DFT results

KRb2Ag3BiSb in R3m / PET-OMat-S (machine-learned potential) / volume 35 Å³/atom
Pb4SnSe3Te2 in I4mm, biaxial ε_∥ = +1%, (001) plane / PET-OMAD-S (machine-learned potential) / volume 31 Å³/atom
Zr2TiCo3Cu6 in Cmcm / SevenNet-l3i5 (machine-learned potential) / volume 13 Å³/atom
Hf4Ru3Zn in P4/mmm, at 4 GPa / r²SCAN / volume 17 Å³/atom
NaTiTa2O6 in Fm-3m / PBEsol / volume 12 Å³/atom
Li2Ti7Nb6O30 in P3, -1.5% [1-100] uniaxial strain / r²SCAN (remark: doubtful: the cell isn't fully relaxed) / volume 12 Å³/atom
SrPb2As2 in P-3m1 / r²SCAN / volume 31 Å³/atom
Zr2Au4Cd3 in C2/m / PET-MAD-S 1.6 (machine-learned potential) / volume 19 Å³/atom